Calculated properties

| Compound | System | Method | Strongest attractive force pulling the oxygen atom back towards the surface [eV/Å] | Outward z-displacement of O at max. force [angstrom] | Polar ejection angle θ as the O clears the surface [degrees] | Surface-parallel component of the O kinetic energy at escape [eV] | Kinetic energy Ek of the slab as the oxygen atom comes free of the surface [eV] | Displacement of the most displaced slab atom as the oxygen atom clears the surface [angstrom] |
|---|---|---|---|---|---|---|---|---|
| bare wurtzite ZnO(10-10) | recoil ejection of O from the surface, kick along the outward normal to the O atom, which has 4 O-Zn bonds to the surface and lies 0.99 Å below the highest atom, 1.34 nm² cell at 0 K, one trajectory after a recoil of 8.016 eV | r²SCAN molecular dynamics | 4.28 | 1.96 | 18 | 0.04 | 0.75 | 0.55 |